{"formula": "amorphous InZnO_x (In/Zn = 1/2)", "case": "In atom (bonded to 5 O; 3.93 Å from the defect) at interstitial H (charge -1; as H on metal; nearest metals Zn at 1.7 Å, Zn at 1.8 Å, In at 2.9 Å, Zn at 3.0 Å and Zn at 3.2 Å)", "xc": "DFT (r2SCAN)", "remark": "such values missed their lab check, which had only other elements; a learned potential made the glass; usually not the lowest form at this charge; the sign means little, as η is near 1", "¹¹⁵In nuclear quadrupole coupling constant (C_Q) [MHz]": -147, "η (EFG)": 0.93}
{"formula": "InGaZnO4 (amorphous, surface OH: 6.9 nm⁻²)", "case": "band of the rock of CH3 bonded to Sn (the higher in wavenumber of 2 such; 2 modes per cell) at the reacting site after the step O-SnMe3* + H2O → O-SnMe2(OH)* + CH4 (earlier: SnMe4 binds at O-H and loses Me as CH4), 1.2 nm² cell", "xc": "r2SCAN+rVV10", "remark": "such values missed their lab check in r2SCAN+rVV10; one small patch, and a learned potential made the glass; the product may have lower forms", "ω_harm (lowest mode of the band) [cm^-1]": 800, "highest harmonic normal-mode frequency within the band [cm^-1]": 823, "harmonic wavenumber for polarization perpendicular to the surface [cm^-1]": 805, "ν̃_harm for in-plane polarised light [cm^-1]": 820}
{"formula": "gaseous Fe(iPr-amd)2⁺", "case": "sextet, cation of: bis(N,N'-diisopropylacetamidinato)iron", "xc": "r2SCAN-D4//ωB97X-D3(BJ)", "electronic energy gap (quartet minus sextet) [eV]": 0.21}
{"formula": "β-Si3N4(0001) (NH2: 6.0 nm⁻², NH: 6.0 nm⁻²)", "case": "band of the antisymmetric N-H stretch of weakly hydrogen-bonded NH2 bonded to Si (3 modes per cell) at the reacting site before the step N-H* + Si(nPr)(OMe)3 → N-Si(nPr)(OMe)2* + MeOH, 1.5 nm² cell", "xc": "rev-vdW-DF2", "remark": "such values missed their lab check in r2SCAN+rVV10", "intensity-weighted ⟨ν̃_harm⟩ [cm^-1]": 3491}
{"formula": "Ge(110) with a monolayer of H (one on each outermost Ge atom)", "case": "etch step (*Ge)(*GeH)2GeI + HI(g) → (*GeH)2GeI2 + *GeH (HI breaking the Ge-Ge back bond), 1.36 nm² cell", "xc": "r2SCAN+rVV10", "remark": "its k-points omit Γ, so the gap may be too wide", "calculated E_gap (thin slab, incl. surface states, before reaction) [eV]": 2.06}
{"formula": "the reaction RuH2(PF3)4(g) + AlH3(N(CH3)3)(g) → RuAl(s) + N(CH3)3(g) + 4 PF3(g) + 5/2 H2(g)", "xc": "RPBE//rev-vdW-DF2", "remark": "this method missed its lab check, putting depositions too far uphill", "reaction energy from total electronic energies [eV]": 0.19, "thermodynamic driving force as ΔG of reaction at 200 °C, each gas at 1 bar [eV]": -3.89, "thermodynamic driving force as ΔG of reaction at 300 °C, each gas at 1 bar [eV]": -4.66, "thermodynamic driving force as ΔG of reaction at 400 °C, each gas at 1 bar [eV]": -5.43}
{"formula": "α-quartz silica", "sg": "P3221", "case": "C–S complex (CO–SO), charge +1, spin 1/2, about C1 symmetry, nucleus: O with 2 Si at 1.61 to 1.62 Å, 2.69 Å from the atom with the most spin", "xc": "hybrid DFT (HSE06)", "atomic p spin population ρp (PAW sphere) [electrons]": 0.021}
{"formula": "gas-phase ligand exchange SiHCl3 + Si(CH3)3(N(CH3)2) → SiCl3N(CH3)2 + SiH(CH3)3", "xc": "ωB97M-V//ωB97X-D3(BJ)", "Eckart tunneling coefficient of the highest-lying transition state at 100 °C": 1, "Eckart tunneling coefficient of the highest-lying transition state at 200 °C": 1, "Eckart tunneling coefficient of the highest-lying transition state at 300 °C": 1, "Eckart tunneling coefficient of the highest-lying transition state at 400 °C": 1}
{"formula": "2H-tungsten diselenide", "case": "Mo–P complex (MoW–PSe), 2H polytype, at the measured lattice, charge -1, Cs symmetry, local vibrational mode: the 3rd highest of 4", "xc": "hybrid DFT (HSE06)", "harmonic vibrational frequency [cm^-1]": 346}
{"formula": "Cu(100) slab, initially bare, with F surface coverage of 3.9 atoms per square nanometre", "case": "reaction F(g) → F(surface), 1.01 nm² cell", "xc": "RPBE//r2SCAN+rVV10", "remark": "r2SCAN+rVV10 missed its lab check", "mean energy of reaction for building up this coverage from zero [eV]": -3.63}
{"formula": "aqueous oxidation of the Si-Si bond of SiH(OH)2-SiH3 (a silicon cluster model) by peracetic acid with HF", "case": "3 further explicit waters, etchant at 1 mol/L, its parts already together, multistep oxidation", "xc": "ωB97M-V/SMD//B3LYP-D4", "remark": "this method missed its lab check; the change with temperature is unreliable", "Gibbs free energy barrier at 80 °C (largest rise from the reactants or any preceding minimum) [kJ mol⁻¹]": 79.6, "decadic logarithm of the Eyring–Polanyi rate per bond in s⁻¹ at 80 °C with the pre-formed etchant complex at 1 mol dm⁻³": 1.1}
{"formula": "the reaction CH3C(CH2)CH3* → CH3C(CH2)CH2* + H* on Al-terminated Ni2Al3(10-11)", "xc": "harmonic transition-state theory on r2SCAN+rVV10//rev-vdW-DF2", "remark": "the same calculation in rev-vdW-DF2 missed its lab check on barriers", "log10 of the forward rate constant in s⁻¹ at 200 °C": 1.0, "log10 of the forward rate constant in s⁻¹ at 300 °C": 3.1, "log10 of the forward rate constant in s⁻¹ at 400 °C": 4.6, "log10 of the reverse reaction rate per site in s⁻¹ at unit coverages and 300 °C": 1.4, "log10 γ at 300 °C, γ = reaction probability per gas-surface collision": -1.1}